Computed values

- MgGe2ZrO5 (P3m1), +1.5% biaxial strain in the (0001) plane, other dimensions held: DFT (LDA) (remark: doubtful) average electron effective mass 0.85 m0